{"compound": "CuScTe2 (copper scandium telluride)", "space_group": "P3m1", "method": "r2SCAN+rVV10, Reuss's bound at 300 K", "Reuss bulk modulus at 300 K from dispersion-corrected r2SCAN [GPa]": 59.6}
{"compound": "In3AlN4 (indium aluminum nitride)", "space_group": "I-42m", "method": "r2SCAN+rVV10, Reuss's bound at 300 K", "Reuss bulk modulus at 300 K from dispersion-corrected r2SCAN [GPa]": 155.2}
{"compound": "InAlO3", "space_group": "P63/mmc", "method": "r2SCAN+rVV10, Reuss's bound at 300 K", "Reuss bulk modulus at 300 K from dispersion-corrected r2SCAN [GPa]": 204.4}